Compound & Case & Theory & Work function Φ [eV] \\
\hline
PtAl & (001) film, about 10 Å thick, with gallium in place of the outermost aluminum & DFT-PBE & 4.6 \\